First-principles data

compound; system; method; remark; formation energy at the electrode's Fermi level, against fcc Al and hcp Hf [eV]
Al replacing Hf in the W(110) / a-HfO2 / W(110) stack with 6.2 O atoms per nm² in excess; in a-HfO2, 9.3 Å from the outermost atomic plane of the electrode at interface 2, coordinated by 7 O, 8.8×10¹³ cm⁻²; LAK; "one site in one model; not checked against measurements"; 0.41